Simulation summary

When MgMnUO$_{6}$ in P4$_{2}$nm is calculated with r2SCAN+U, the hull distance is 45 meV per atom and the crystal density is 6.68 g/cm3.
We ran r2SCAN+rVV10 on Tl$_{2}$Hg$_{3}$Te$_{4}$ in C2/c and found that its hull distance is 0.0 meV per atom, its cohesive energy per atom is 2.12 eV/atom, its crystal density is 8.72 g/cm3 and its formation energy with SOC is -0.221 eV/atom.